2H-S<sub>2</sub>Sn in P-3m1
functional: r2SCAN+rVV10
step in the vacuum level across a free layer: 0.00 eV

α-ClNZr in Pmmn
functional: rev-vdW-DF2
step in the vacuum level across a free layer: 0.00 eV

CaI2 in P-3m1
functional: vdW-DF3-opt2
step in the vacuum level across a free layer: 0.00 eV